Compound  System  Theory  Remark  Quadrupole coupling C_Q of ¹⁷O [MHz]  Field-gradient asymmetry η
a-InGaZnO$_{4}$ at a low density of 5.53 g/cm³  O atom (bonded to 2 In and 1 Ga; 3.10 Å from the defect) at an O vacancy (charge 0; the missing O was bonded to 1 In, 1 Ga and 2 Zn; nearest metals Ga at 1.6 Å, Zn at 1.8 Å, In at 2.2 Å, Zn at 2.6 Å and Ga at 3.5 Å)  DFT-r2SCAN  such values missed their lab check; a learned potential made the glass  5.10  0.34